- H loss from cyclo[C(CCH)CCHCHCH]* to the surface, giving cyclo[C(CC)CCHCHCH]* + H*, on Al/Ir-terminated IrAl(110): r2SCAN+rVV10//rev-vdW-DF2 (remark: the same calculation in rev-vdW-DF2 missed its lab check) activation energy from the adsorbed reactant 1.37 eV
- loss of a C atom from CCO* to the Co(0001) surface, leaving CO* + C*: optB88-vdW//rev-vdW-DF2 (remark: the same calculation in rev-vdW-DF2 missed its lab check) activation energy from the adsorbed reactant 0.72 eV
- bond-breaking step that turns adsorbed AlH2Cl into adsorbed AlH2 plus chlorine adatom on Al/Sc-terminated Al3Sc(111): RPBE//rev-vdW-DF2 (remark: the saddle has no imaginary mode on a rigid slab) activation energy from the adsorbed reactant 0.20 eV, apparent activation energy relative to the gas-phase reactant -1.02 eV
- splitting of adsorbed MoOI2 into adsorbed MoI2 and one oxygen adatom on the silicon-terminated (10-11) plane of hexagonal MoSi2: r2SCAN+rVV10//rev-vdW-DF2 (remark: the same calculation in rev-vdW-DF2 missed its lab check) activation energy from the adsorbed reactant 0.84 eV
- bond-breaking step that turns adsorbed CO2 into adsorbed CO plus oxygen adatom on Ni/Si-terminated NiSi(111): RPBE//rev-vdW-DF2 activation energy from the adsorbed reactant 0.55 eV, apparent activation energy relative to the gas-phase reactant 0.25 eV
- reaction tmm* → CH2C(CH)CH2* + H* on Mo(111), tmm: trimethylenemethane: rev-vdW-DF2 (remark: this method missed its lab check) activation energy from the adsorbed reactant 0.87 eV
- the reaction SiCl2N(CH3)2* → N(CH3)2* + SiCl2* on Si-terminated Mo3Si(110): r2SCAN+rVV10//rev-vdW-DF2 (remark: the same calculation in rev-vdW-DF2 missed its lab check) activation energy from the adsorbed reactant 0.66 eV
- elementary reaction SiH4* → SiH3* + H* on the Si-terminated (111) surface of C54-phase TiSi2 at a preadsorbed Cl coverage of 10.3 nm⁻², slab cell with a surface area of 1.36 nm²: rev-vdW-DF2 (remark: this method missed its lab check on clean surfaces' barriers; the surface itself rearranges; the layer rearranges into a lower form than its reference; the layer has a lower arrangement that the search missed; counts from the reactant's rearranged layer; the top may be too high, as its layer is in a higher form than the reactant's; may include a further rebuilding of the surface) activation energy from the adsorbed reactant 0.99 eV
- reaction Ru(chd)(CO)3* → Ru(chd)(CO)2* + CO* on Ru(0001) precovered with 7.5 H per nm², 1.59 nm² cell, chd: 1,3-cyclohexadiene: RPBE//rev-vdW-DF2 activation energy from the adsorbed reactant 0.06 eV, apparent activation energy relative to the gas-phase reactant -0.83 eV, difference in gas-referenced transition-state energy between the covered and clean surfaces (covered − clean) 0.22 eV
- the reaction CH3Cl* → CH3* + Cl* on Si-terminated NiSi2(111): r2SCAN+rVV10//rev-vdW-DF2 (remark: the same calculation in rev-vdW-DF2 missed its lab check) activation energy from the adsorbed reactant 0.86 eV, apparent activation energy relative to the gas-phase reactant 0.60 eV
- HF* ⟶ F* + H* at the Si-terminated RhSi(011) surface (MnP structure, lattice constants b < a < c): r2SCAN+rVV10//rev-vdW-DF2 (remark: the same calculation in rev-vdW-DF2 missed its lab check) activation energy from the adsorbed reactant 0.10 eV, apparent activation energy relative to the gas-phase reactant -0.25 eV
- SiH(CH3)3(ads) → Si(CH3)3(ads) + H(ads) on the Cu(111) surface: r2SCAN+rVV10//rev-vdW-DF2 (remark: the same calculation in rev-vdW-DF2 missed its lab check) activation energy from the adsorbed reactant 0.18 eV, apparent activation energy relative to the gas-phase reactant -0.51 eV